Calculated properties

Q: What does PBE0+SOC give for Ga4Au2AgCuO8 [C2/m, No. 12]?
A: The energy of mixing from AgAu3Ga4O8 and Cu3AgGa4O8 in the R-3m structure is 0.332 meV/atom.